r2SCAN gives Na2Sc2TiS6 (#12) a mean electron effective mass of 1.40 electron masses.
r2SCAN gives La3Ga2Al9 (#71) a mean Bader charge (La) of 1.25 e, a mean Bader charge (Ga) of -1.07 e and a mean Bader charge (Al) of -0.18 e.
r2SCAN predicts that AgAl6 (#2) has a width of hyperbolic range of 0.00 eV and a mean interband ε2 from 800 to 2500 nm of 56.
r2SCAN gives Cs2Rb4Au2O (#139) a volume of 41.4 Å³ per atom.
r2SCAN+rVV10 gives BaRhAuSb2 (P4/nmm) a nearest neighbours (Rh–Sb) of 2.62 Å, a nearest neighbours (Au–Sb) of 2.85 Å and a nearest neighbours (Ba–Sb) of 3.54 Å.
r2SCAN+rVV10 shifted to the HSE06 gap predicts that CrPSe3 (#2) has a refractive index at 589 nm (nearly perpendicular to the ab plane) of 3.55, a refractive index at 589 nm (at 13° from b) of 3.31 and a refractive index at 589 nm (at 10° from a) of 4.31.
r2SCAN gives LiAg3Ir2O6 (#12) a permittivity at 633 nm (ε1) of 9.6 and a permittivity at 633 nm (ε2) of 4.2.
r2SCAN gives Y5Ag4Al (#123) an elastic constant (C11) of 103 GPa, an elastic constant (C12) of 53.8 GPa, an elastic constant (C13) of 55.7 GPa, an elastic constant (C33) of 104 GPa, an elastic constant (C44) of 38.1 GPa and an elastic constant (C66) of 40.9 GPa.
r2SCAN+rVV10 predicts that K2Hg3Ge2S8 (#5) has an electrons per atom (filled shells, K 3p) of 6.0, a band centre from the valence band top (filled shells, K 3p) of -13.02 eV, an electrons per atom (filled shells, Hg 5d) of 9.9, a band centre from the valence band top (filled shells, Hg 5d) of -6.61 eV, an electrons per atom (filled shells, Ge 4s) of 1.2 and a band centre from the valence band top (filled shells, Ge 4s) of -10.36 eV.
r2SCAN gives ternary skutterudite Co2Ge3Te3 a formation energy of -0.15 eV per atom.
r2SCAN+U gives LaFeGe2O7 (P21/c) an elastic constant (C44) of 54.5 GPa, an elastic constant (C55) of 53.0 GPa, an elastic constant (C66) of 51.2 GPa, an elastic constant (C15) of 11.0 GPa, an elastic constant (C25) of -2.1 GPa and an elastic constant (C35) of -27.0 GPa.
r2SCAN+rVV10 predicts that Rb3Tm2ScTe6 (C2/m) has an electron mass (at 2° from the normal to the ab plane) of 0.95 m_e and an electron mass (across that direction) of 0.50 m_e.